DFT results

C16H15 (P-1) by rVV10 (remark: doubtful) → direction-averaged hole mass mh (harmonic mean) 1.877 m₀
NaP3O8 (#12) by GGA-PBEsol → atomic volume 11 A^3/atom
MoN (#194) by HSE → D(E) averaged from about 0.2 eV below to about 0.2 eV above EF 0.275 states/eV per atom
K2BaIrO4 (I-4m2), -2% biaxial strain in the (001) plane by GGA-PBEsol → highest spin magnetic moment among all atomic sites 1.092 μ_B, average in-plane stress (tensile positive) -4.256 GPa
TaAs2 (#12) by MS-B86bl → atomic volume 18 A^3/atom
CO2-III by HSE06+D3 (remark: doubtful: two programs disagree under rVV10) → length of lattice vector a 5.583 Å, unit-cell edge length b 4.969 Å
GeF4 (#15), +3% biaxial strain in the (010) plane, other dimensions held by rVV10 → effective mass of electrons 0.74 m₀
Hf2Ge (I4/mcm), +1.5% uniaxial strain along [110] by MACE-MPA-0 (machine-learned potential) → atomic volume 20 A^3/atom
Fe2S3 (#163) by PET-OMat-S (machine-learned potential) → lowest optical-branch frequency at the BZ center (negative for an imaginary mode) 29.00 cm⁻¹
NiCu4Al2 (#166) by EAM (force field) (remark: doubtful: it relaxed to a cell whose proportions differ from the given one's by over 8%) → polycrystalline shear modulus in the Voigt-Reuss-Hill approximation 23.53 GPa, VRH-averaged elastic modulus E 64.28 GPa, elastic stiffness constant C11 112.7 GPa, elastic stiffness constant C12 59.73 GPa, elastic stiffness constant C13 54.20 GPa, elastic stiffness constant C33 167.0 GPa
Pb3ZnS4 (#31) by PET-MAD-S 1.6 (machine-learned potential) → lowest optical-branch frequency at the BZ center (negative for an imaginary mode) -42.20 cm⁻¹
TiMoNiAl5 (#3) by HSE (remark: doubtful: it includes the strain energy of another functional's geometry) → enthalpy of formation -0.4 eV atom⁻¹